crystal  system  method  remark  ⁷¹Ga C_Q [MHz]
low-density amorphous InGaZnO₄ (5.24 g/cm³)  Ga atom (bonded to 4 O; 3.24 Å from the defect) at an O vacancy holding one H (charge +1; as H on metal; the missing O was bonded to 1 In and 2 Zn; nearest metals Zn at 1.8 Å, In at 2.2 Å, Zn at 2.9 Å, Ga at 3.1 Å and Ga at 3.2 Å)  LAK on r2SCAN geometries  such values missed their lab check; a learned potential made the glass  -13.2